Calculated properties

Compound	Symmetry	Case	Theory	Remark	Result	experiment
monoclinic CrV$_{3}$Zr$_{4}$As$_{4}$	No. 6	-	PBEsol	the magnetic order is undecided	net moment 0.05 μB/atom	-
Mg2VO3	P-3m1	-	r²SCANh	-	net moment 0.00 μB/atom	-
rhombohedral Ni$_{3}$Cu$_{2}$S$_{4}$	No. 166	-	r²SCAN+rVV10	-	density 5.08 g/cm³; energy above competing phases 82 meV/atom; cohesive energy 4.25 eV/atom; states at Fermi level 0.65 per eV per atom	-
orthorhombic Nb$_{2}$ZrO$_{7}$	No. 52	-	r²SCAN+rVV10	-	calculated least direct gap 3.01 eV	-
Sc3Co3GaGe2	P-62m	-	r2SCAN	-	net moment 0.00 μB/atom	-
cubic Laves phase Fe$_{2}$Am	-	-	r2SCAN	-	volume 16.5 Å³/atom	-
monoclinic Au$_{4}$Cu$_{2}$O$_{3}$	No. 5	-	r2SCAN	the magnetic order is undecided	largest atomic moment 0.92 μB; magnetisation 0.00 T; size of the spin polarisation at Fermi level 0.00 %; lead of parallel spins over the best other order -30 meV per magnetic atom	-
monoclinic MnRhO$_{5}$Se	No. 7	-	r²SCAN+U+rVV10	-	energy of formation -1.22 eV/atom	-
rhombohedral Re$_{6}$Mo$_{18}$Ti$_{3}$Se$_{32}$	No. 146	-	PBEsol	-	net moment 0.03 μB/atom	-
rhombohedral RhFe$_{7}$Nb$_{2}$Hf$_{2}$	No. 160	u: 6.3, double counting: fixed, bands: r2scan, kelvin: 600	r²SCAN+DMFT at 600 K with U = 6.3 eV and a fixed double counting, paramagnetic	-	paramagnet's gap by DMFT 0.0 eV; paramagnet's largest lasting local moment along one axis by DMFT 0.83 μB; largest instantaneous local moment along one axis by DMFT 1.99 μB	-
monoclinic Mo$_{2}$Cu$_{2}$S$_{5}$	No. 4	-	r²SCAN+rVV10	-	energy of formation -0.70 eV/atom	-
tetragonal Mo$_{3}$Sr$_{2}$O$_{5}$	No. 139	-	r2SCAN	-	calculated band gap 0.00 eV	-
monoclinic AuLi$_{2}$SiO$_{4}$	No. 15	-	r2SCAN	-	volume 11.2 Å³/atom	-
HgAs2S4	C2	species: O2, start: crystal	r²SCANh	-	mass that the first step takes up as O2 10.0 %	-
Mn2AlGe	P4/mmm	-	r2SCAN	-	gain of a non-collinear order over the lowest collinear one 58.3 meV per magnetic atom; gain of a non-collinear order with the crystal held 52.5 meV per magnetic atom; gain of a non-coplanar order over the lowest flat or collinear one 0.0 meV per magnetic atom; gain of the lowest order found, collinear or not, over the try's own 58.3 meV per magnetic atom; angle between the nearest spins that lie on no one line 86 °; net moment per magnetic atom with spins free to turn 0.00 μB	-
Ag3GaSnO5	I4mm	-	r²SCAN+rVV10	-	calculated band gap 0.00 eV	-
Ag2Zn3O4	Pmmm	-	r2SCAN	-	largest atomic moment 0.38 μB; magnetisation 0.00 T; size of the spin polarisation at Fermi level 0.00 %; lead of parallel spins over the best other order -24 meV per magnetic atom	-
rhombohedral TiAuS$_{2}$	No. 166	-	r²SCAN+rVV10	-	energy of formation -1.06 eV/atom	-
triclinic FeY$_{2}$S$_{4}$	No. 2	-	r²SCAN+rVV10	-	volume 20.4 Å³/atom	-
InAl3O6	Pna21	-	r2SCAN	-	net moment 0.00 μB/atom	-
hexagonal MnO	No. 187	-	r²SCAN+U	-	largest atomic moment 3.82 μB; magnetisation 0.00 T; lead of parallel spins over the best other order -130 meV per magnetic atom	MnO (Fm-3m): ordered moment 5 μB (for Mn, neutron diffraction)
monoclinic V$_{3}$MnCa$_{2}$O$_{6}$	No. 12	-	r2SCAN	the magnetic order is undecided	net moment 0.17 μB/atom	-
Fe3Mo5O12	P1	-	r²SCAN+U	-	volume 11.4 Å³/atom	-
tetragonal Al$_{2}$ZnSe$_{4}$	No. 98	-	r2SCAN	-	energy of formation -0.91 eV/atom	-